Q: What does ωB97M-V//ωB97X-D3(BJ) give for gaseous YCl3(C2H4) (name: trichloro(ethylene)yttrium) (remark: not checked against measurements)?
A: The vertical ionization energy is 11.15 eV, the vertical electron affinity is 0.85 eV, the adiabatic electron affinity is 1.82 eV and the anion vertical detachment energy is 2.74 eV.

Q: What does PBE0-D3(BJ)//ωB97X-D3(BJ) give for gaseous ZnCl(OH) (name: chloro(hydroxo)zinc) (remark: not checked against measurements)?
A: The vertical ionization energy is 10.92 eV, the adiabatic ionization energy is 10.93 eV, the adiabatic electron affinity is 0.71 eV and the anion vertical detachment energy is 2.12 eV.

Q: What does CCSD(T)//ωB97X-D3(BJ) give for gaseous SiF2(NH3) (name: amminedifluorosilicon) (remark: not checked against measurements)?
A: The vertical ionization energy is 8.85 eV and the adiabatic ionization energy is 8.01 eV.

Task: estimate the r2SCAN-D4//ωB97X-D3(BJ) result for gaseous SiMe3(NC4H8) (name: trimethyl(pyrrolidino)silane) (remark: not checked against measurements).
Answer: vertical ionization energy 7.64 eV and adiabatic ionization energy 6.97 eV

Task: estimate the B2GP-PLYP-D3(BJ)//ωB97X-D3(BJ) result for gaseous Sn(O2CH) (name: (formato)tin) (remark: not checked against measurements).
Answer: vertical ionization energy 6.95 eV, adiabatic ionization energy 6.87 eV, vertical electron affinity 0.46 eV, adiabatic electron affinity (the anion is rearranged) 0.95 eV and anion vertical detachment energy (the anion is rearranged) 1.46 eV

Q: What does B2GP-PLYP-D3(BJ)//ωB97X-D3(BJ) give for gaseous ZnEt(NCO) (name: ethyl(isocyanato)zinc) (remark: not checked against measurements)?
A: The vertical ionization energy is 10.50 eV, the adiabatic ionization energy is 9.64 eV, the adiabatic electron affinity is 0.25 eV and the anion vertical detachment energy is 1.30 eV.

Task: estimate the PBE0-D3(BJ)//ωB97X-D3(BJ) result for gaseous SiH2(OEt) (name: ethoxodihydridosilicon) (remark: not checked against measurements).
Answer: vertical ionization energy 8.02 eV, adiabatic ionization energy 6.99 eV, vertical electron affinity 0.48 eV, adiabatic electron affinity 1.22 eV and anion vertical detachment energy 1.89 eV

Task: estimate the PBE0-D3(BJ)//ωB97X-D3(BJ) result for gaseous TaCl4(NH2) (name: amidotetrachlorotantalum) (remark: not checked against measurements).
Answer: vertical ionization energy 10.41 eV, adiabatic ionization energy 9.37 eV, vertical electron affinity 1.90 eV, adiabatic electron affinity 2.12 eV and anion vertical detachment energy 2.41 eV

Task: estimate the ωB97M-V//ωB97X-D3(BJ) result for gaseous La(SH) (name: (sulfanyl)lanthanum) (remark: not checked against measurements; spin-contaminated; not a one-electron transition, so may not be a spectrum's first strong band).
Answer: vertical ionization energy 5.57 eV

Q: What does ωB97M-V//ωB97X-D3(BJ) give for gaseous SiMe2I (name: iododimethylsilicon) (remark: not checked against measurements)?
A: The vertical ionization energy is 7.52 eV, the adiabatic ionization energy is 6.52 eV, the vertical electron affinity is 1.04 eV, the adiabatic electron affinity is 1.90 eV and the anion vertical detachment energy is 2.49 eV.

Q: What does ωB97M-V//ωB97X-D3(BJ) give for gaseous MoI3 (name: molybdenum triiodide) (remark: not checked against measurements; unsure, as CCSD(T) disagrees)?
A: The vertical ionization energy is 8.52 eV.

Task: estimate the B2GP-PLYP-D3(BJ)//ωB97X-D3(BJ) result for gaseous Zn(NHtBu)2 (name: bis(tert-butylamido)zinc) (remark: not checked against measurements).
Answer: vertical ionization energy 7.90 eV and adiabatic ionization energy 7.59 eV